formula, system, method, remark, result
atomic boron occupying a subsurface interstice of cobalt/silicon-terminated CoSi(100), "1.3 B atoms/nm², most stable site up to 2.15 Å deep", rev-vdW-DF2, "this method missed its lab check on pure metals; the clean slab may be magnetic; a host atom moved far off its site; metastable, as a structure with a displaced host atom lies lower", absorption energy of B relative to BH3(g) − 3/2 H2(g) (negative = exothermic) 0.46 eV
subsurface interstitial O under the Ir(111) surface, "1.7 O atoms/nm², most stable site 2.15 to 4.3 Å deep", BEEF-vdW on rescaled rev-vdW-DF2 geometries, the same calculation in rev-vdW-DF2 missed its lab check on pure metals, "absorption energy E_abs (O from gaseous H2O minus H2, negative values exothermic) 4.62 eV; relative energy vs. surface O 4.00 eV"
subsurface interstitial Cl under the Ni/Si-terminated NiSi(111) surface, "axes b < a < c, 1.3 Cl atoms/nm², most stable site 2.15 to 4.3 Å deep", r2SCAN+rVV10 on rescaled rev-vdW-DF2 geometries, "the same calculation in rev-vdW-DF2 missed its lab check on pure metals; a whole plane shifted sideways, so it may depend on the slab's size; metastable, as a structure with a displaced host atom lies over 1 eV lower", Cl absorption energy relative to gas-phase HCl − ½ H2 (negative = exothermic) 5.68 eV; relative energy vs. surface Cl 7.40 eV
subsurface interstitial O under the Cu(100) surface, "1.7 O atoms/nm², most stable site up to 2.15 Å deep", RPBE on rescaled rev-vdW-DF2 geometries, the same calculation in rev-vdW-DF2 missed its lab check on pure metals, "absorption energy E_abs (O from gaseous H2O minus H2, negative values exothermic) 3.00 eV; relative energy vs. surface O 2.33 eV"
subsurface interstitial B under the Si-terminated C54-TiSi2(111) surface, "axes a < b < c, 1.5 B atoms/nm², most stable site 2.15 to 4.3 Å deep", BEEF-vdW on rescaled rev-vdW-DF2 geometries, the same calculation in rev-vdW-DF2 missed its lab check on pure metals; the clean surface is partly reconstructed, absorption energy of B relative to BH3(g) − 3/2 H2(g) (negative = exothermic) -0.03 eV; relative energy vs. surface B 0.47 eV
F in a subsurface interstitial site of stepped Mo(321), "1.8 F atoms/nm², most stable site 2.15 to 4.3 Å deep", RPBE on rescaled rev-vdW-DF2 geometries, the same calculation in rev-vdW-DF2 missed its lab check on pure metals, F absorption energy relative to gas-phase HF − ½ H2 (negative = exothermic) 4.45 eV; relative energy vs. surface F 6.17 eV
subsurface interstitial O under the Al-terminated RuAl(100) surface, "1.4 O atoms/nm², most stable site 2.15 to 4.3 Å deep", BEEF-vdW on rescaled rev-vdW-DF2 geometries, the same calculation in rev-vdW-DF2 missed its lab check on pure metals, "absorption energy E_abs (O from gaseous H2O minus H2, negative values exothermic) 1.75 eV; relative energy vs. surface O 2.98 eV"
atomic phosphorus occupying a subsurface interstice of aluminum/scandium-terminated Al3Sc(111), "1.1 P atoms/nm², most stable site 2.15 to 4.3 Å deep", BEEF-vdW on rescaled rev-vdW-DF2 geometries, "the same calculation in rev-vdW-DF2 missed its lab check on pure metals; a host atom moved far off its site; metastable, as a structure with a displaced host atom lies over 1 eV lower", absorption energy of P relative to PH3(g) − 3/2 H2(g) (negative = exothermic) 1.22 eV; relative energy vs. surface P 2.52 eV